DFT results

## monoclinic C3Bi2Se2 (0 0 1) in C2/m
r2SCAN results
γ_surf: 0.03 J/m2

## orthorhombic HgCd3O2F4 in Ibca
r2SCAN+rVV10 results
enthalpy of formation: -1.83 eV/atom